DFT results

1. phenol adsorbed on α-quartz SiO2(0001) with 9.7 geminal silanols per nm², molecular adsorption, coverage 0.70 nm⁻²: r2SCAN+rVV10 adsorption-induced deformation energy of the surface 0.28 eV, deformation energy of the adsorbate 0.04 eV, interaction energy between the deformed adsorbate and the deformed surface -1.00 eV, non-local van der Waals contribution to the adsorption energy -0.27 eV
2. NH3 adsorbed on chlorinated monoclinic HfO2(-111), with 2.3 terminal Cl and 6.9 bridging Cl per nm², coverage 0.76 per nm², intact: r2SCAN+rVV10 adsorption-induced deformation energy of the surface 0.70 eV, deformation energy of the adsorbate 0.00 eV, interaction energy between the deformed adsorbate and the deformed surface -1.37 eV, non-local van der Waals contribution to the adsorption energy -0.17 eV, adsorption-induced change in zero-point energy 0.15 eV, highest-frequency harmonic mode of the adsorbate 3552 cm^-1
3. Ni(MeCp)2 adsorbed on hydroxylated α-Al2O3(0001), with 15.3 bridging OH per nm², coverage 0.73 per nm², intact: r2SCAN+rVV10 adsorption-induced deformation energy of the surface 0.02 eV, deformation energy of the adsorbate 0.02 eV, interaction energy between the deformed adsorbate and the deformed surface -0.84 eV, non-local van der Waals contribution to the adsorption energy -0.49 eV
4. SiH4 adsorbed on Si(100)-(2×1), with one Cl on each dimer atom, coverage 0.85 per nm², intact: r2SCAN+rVV10 adsorption-induced deformation energy of the surface 0.00 eV, deformation energy of the adsorbate 0.00 eV, interaction energy between the deformed adsorbate and the deformed surface -0.13 eV, non-local van der Waals contribution to the adsorption energy -0.09 eV, adsorption-induced change in zero-point energy 0.02 eV, highest-frequency harmonic mode of the adsorbate 2246 cm^-1